Compound & Symmetry & System & Method & Result & experiment \\
\hline
Fe2O3 & Imm2 & - & r2SCAN+U & bulk modulus 70 GPa & Fe2O3 (hematite, R-3c): bulk modulus 207 GPa \\
Hf4Sb3Te5 & Pmm2 & - & DFT (r2SCAN) & net magnetic moment 0.00 μB per atom & - \\
CaTiTa3V2Co2Ru4Sb7 & R3m & - & hybrid DFT (HSE06) & calculated band gap 0.63 eV & - \\
BeCN2 & Cc & (010) facet & r2SCAN+rVV10 & surface energy 1.82 J/m² & - \\
BeCdSi2P4 & I-4 & (100) facet & DFT (r2SCAN) & ionization potential 5.27 eV & - \\
Sr3Ta6Si4O26 & P-62m & - & r2SCANh & static dielectric constant 43.6 & - \\
Pt2Ga2O7 & C2/m & (40-3) facet & DFT (r2SCAN) & surface energy 1.06 J/m² & - \\
Na2In2Sb7As & P2_1/m & - & DFT (r2SCAN) & net magnetic moment 0.00 μB per atom & - \\
K2NaSbSeS3 & Cm & - & DFT (r2SCAN) & electronic permittivity by r2SCAN 4.14 & - \\
Ti2VC3 & P6_3/mmc & - & DFT (PBEsol) & density 5.34 g/cm³; energy above competing phases 40 meV/atom; states at Fermi level 0.55 per eV per atom & - \\
SrBrF5 & P-1 & (100) facet & DFT (r2SCAN) & ionization potential 7.73 eV & - \\
SrCu9Ge4 & I4/mcm & - & DFT (r2SCAN) & resistivity at 300 K 19.0 μΩ cm & - \\
YTh3C2As2 & C2 & - & DFT (r2SCAN) & calculated band gap 0.00 eV & - \\
Sc4TiN4 & I4/m & spin-orbit: if heavy & DFT (r2SCAN) & phonon-limited resistivity at 300 K along the best direction in r2SCAN, with any correction for spin-orbit coupling 26.16 μΩ cm; ratio of the highest to the lowest resistivity by direction in r2SCAN, with any correction for spin-orbit coupling 1.76; phonon-limited resistivity at 77 K by Ziman's formula 1.21 μΩ cm; rise of the phonon-limited resistivity with temperature at 300 K in r2SCAN, with any correction for spin-orbit coupling 0.494 % per K; Drude lifetime of the electrons at 300 K in r2SCAN, with any correction for spin-orbit coupling 16.4 fs; plasma energy in r2SCAN, with any correction for spin-orbit coupling 3.12 eV & - \\
Sr6Sn2NH & Fm-3m & temperature: 600, bands: hse06, carriers: holes, doping: 19 & AMSET without the carriers' screening of phonons (r2SCAN's bands fitted to HSE06's, with spin-orbit coupling) & mobility of holes at 600 K by AMSET 72 cm²/(V s); mobility of holes at 600 K by AMSET along the second-best axis 72 cm²/(V s); share of polar phonons in the pure crystal's scattering of holes at 600 K 97 %; rate at which polar phonons scatter holes in the pure crystal at 600 K 92.5 per ps; mobility with 10¹⁹ holes per cm³ at 600 K by AMSET 64 cm²/(V s); conductivity with 10¹⁹ holes per cm³ at 600 K by AMSET 103 S/cm & - \\
OsGa2 & I4/mmm & - & DFT (r2SCAN) & density 12.97 g/cm³; energy above competing phases 88 meV/atom; cohesive energy 4.77 eV/atom; states at Fermi level 0.01 per eV per atom & - \\
Tl2PdAs4Se6S2 & P-1 & - & r2SCAN+rVV10 & calculated band gap 0.94 eV & - \\
KOsAs & P4/nmm & - & DFT (r2SCAN) & volume 29.9 Å³ per atom & - \\
Ru2TiSb & I4/mmm & (112) surface & r2SCAN+rVV10 & work function 4.23 eV & - \\
DyPaNi2B8 & I4/mmm & - & DFT (r2SCAN) & density 8.26 g/cm³; states at Fermi level 0.449 per eV per atom & - \\
CsIn3F6 & Fm-3m & - & r2SCAN+rVV10 & density 5.37 g/cm³; energy above competing phases 234 meV/atom; cohesive energy 3.75 eV/atom; states at Fermi level 0.07 per eV per atom & - \\
LiInSi & F-43m & temperature: 300 & r2SCAN+rVV10 & lattice thermal conductivity along c at 300 K by the Boltzmann equation in r2SCAN 11.90 W/(m K) & - \\
Sc3Ir4Al & P4/mmm & - & DFT (PBEsol) & calculated band gap 0.00 eV & - \\
TiO2-OI & Pbca & - & DFT (r2SCAN) & density 4.61 g/cm³; energy above competing phases 56 meV/atom; cohesive energy 6.73 eV/atom & density 4.17 g/cm³ (brookite, given as relative density); TiO2 (phase not stated): cohesive energy 435 kcal/mol \\